Calculated properties

crystal; space group; functional; G [GPa]; modulus of elasticity [GPa]
tetragonal AgCuZnGeTe4; No. 82; r²SCAN; 22; 57